Computed values

Compound & Symmetry & System & Functional & Remark & Result \\
\hline
one Cr atom on free-standing monolayer 1H-WSe2 with two neighbouring empty Se columns & - & - & r²SCAN+rVV10 & this method missed its lab check & E$_{ads}$ at the most favorable site, referenced to the isolated atom, positive for binding 2.87 eV; E$_{TS}$ (through-sheet penetration, free atom = 0) -1.58 eV; formation energy at the most stable site, referenced to bulk Cr 0.88 eV; energy at the through-sheet saddle point with respect to bulk chromium 2.16 eV; energy at the most stable site relative to an adatom on the pristine sheet -1.99 eV; energy at the top of the pass-through path measured from the adatom state on the pristine monolayer -0.70 eV \\
the reaction CH2C(C)O* → CHC(C)O* + H* on Mo(321) & - & - & optB88-vdW//rev-vdW-DF2 & not checked against measurements & reaction energy with each species adsorbed separately -0.39 eV \\
dissociation of adsorbed C2 into 2 C adatoms on Cu(111) & - & - & rev-vdW-DF2 & not checked against measurements & reaction energy with each species adsorbed separately 3.13 eV \\
amorphous indium gallium zinc oxide with an atomic ratio of In:Ga:Zn = 1:2:1 & - & Ga atom (neighbours O at 1.84, 1.86, 1.90, 1.97 and 2.24 Å; nearest metal Zn at 2.95 Å; 4.84 Å from the defect) at an O vacancy (charge +1; the missing O was bonded to 2 Ga and 1 Zn; nearest metals Ga at 1.7 Å, Zn at 2.0 Å, Ga at 2.6 Å, Zn at 3.4 Å and Ga at 3.5 Å) & r2SCAN & not checked against measurements; a learned potential made the glass; this method's Ga and In couplings were 30 to 70% too small in two measured radicals; the isotropic part lacks core polarization; this form is never the stable one in HSE06 & a$_{iso}$ for ⁶⁹Ga 96.0 MHz; ⁶⁹Ga principal HFCC (smallest in magnitude) 93.0 MHz; intermediate-magnitude ⁶⁹Ga A-tensor principal component 93.0 MHz; largest-magnitude principal value of the ⁶⁹Ga hyperfine tensor 102 MHz \\
Si3Ge (P-4m2) with Bi on 4.17% of the Si sites (1.5×10²¹ cm⁻³) & - & ordered alloy, periodic array of neutral dopants, site beside 2 Si and 2 Ge, at the undoped r2SCAN lattice, a competing form, moved to the site beside 4 Si, site symmetry -42m & r2SCAN & not checked against measurements & energy relative to the preferred form with site symmetry mm2 0.17 eV; mean Bi nearest-neighbour bond length 2.630 Å; deviation of the bismuth position from the ideal site 0.00 Å \\
[Sn(C$_3$H$_2$O$_4$)(OH)$_4$]2− in water & - & octahedral, singlet, ligand bound by 2 carboxyl O; ligand, in any protonation state: malonate & ωB97M-V/SMD//B3LYP-D4 with 12 explicit outer waters & - & total intrinsic atomic orbital (IAO) charge on the outer waters -0.53 e \\
Mo$_3$Pd$_2$N & P4$_1$32, No. 213 & r2SCAN lattice parameters and atomic positions & r2SCAN & - & average Fermi velocity 2.36 ×10⁵ m/s \\
gas-phase ligand exchange between VOCl$_3$ and BH$_3$ to form VH(O)Cl$_2$ and BH$_2$Cl & - & - & transition-state theory with Eckart tunneling on CCSD(T)//ωB97X-D3(BJ) & not checked against measurements; overstated, as the saddle lies below the reactants; its basis overbinds saddles with such heavy atoms, so the barrier is probably too low & log10 of the high-pressure-limit rate constant (cm³ molecule⁻¹ s⁻¹) at 100 °C -12.8; log10 of the high-pressure-limit rate constant (cm³ molecule⁻¹ s⁻¹) at 200 °C -12.7; log10 of the high-pressure-limit rate constant (cm³ molecule⁻¹ s⁻¹) at 300 °C -12.9; log10 of the high-pressure-limit rate constant (cm³ molecule⁻¹ s⁻¹) at 400 °C -12.9 \\
bare TiN(100) & - & reaction [C4H9S]* + Ru(EtCp)2 → EtCp* + [C4H9S]Ru(EtCp) (Ru(EtCp)2 = bis(ethylcyclopentadienyl)ruthenium) at a full inhibitor layer of butanethiol (bound by BuSH → C4H9S* + ½ H2; 5.6 per nm²), less one molecule per cell,, 1.78 nm² cell & optB88-vdW//r²SCAN+rVV10 & not checked against measurements; from a constrained structure, not a true saddle; the reference layer relaxed to a lower form & transition-state energy relative to the separated reactants 4.01 eV; activation energy from the adsorbed state 4.85 eV \\
gas-phase dissociative electron attachment e⁻ + PGMEA → CH3OCH2CH(CH3)OCO⁻ + CH3 & - & parent molecule: 1-methoxy-2-propyl acetate & ωB97M-V//ωB97X-D3(BJ) & not checked against measurements & thermochemical onset at 0 K 2.52 eV \\
aqueous cleavage of the B-N bond of B(OH)2-NHBH2 (a cluster model of boron nitride) by water & - & in neat water with 3 additional explicit waters, associative route & PBE0-D3(BJ)/SMD//B3LYP-D4 & this method missed its lab check & G$_{rel}$ of the reactant complex (RC) at 25 °C, with the infinitely separated reactants set to zero 14.7 kJ mol⁻¹; Gibbs free energy of the first transition state (B-O bond formation) relative to the separated reactants at 25 °C 51.0 kJ mol⁻¹; ΔG$_{IM}$ relative to the sum of the isolated reactants (adduct intermediate, T = 25 °C) 41.2 kJ mol⁻¹; ΔG$_{TS2}$ (B-N breaking + 4 H transfers, T = 25 °C, relative to the free reactants) 99.0 kJ mol⁻¹; G$_{rel}$ of the product complex (25 °C, reference: infinitely separated reactants) -17.8 kJ mol⁻¹ \\
180° DW on (11$\bar{2}$0) in wurtzite-type GaN & - & armchair IDB, -2% biaxial strain in the c-plane & HSE06 on r²SCAN+rVV10 geometries & not checked against measurements & γ$_{DW}$ 406.8 mJ/m²; E$_a$ for one-step motion of the whole domain wall, per unit area 370.3 mJ/m² \\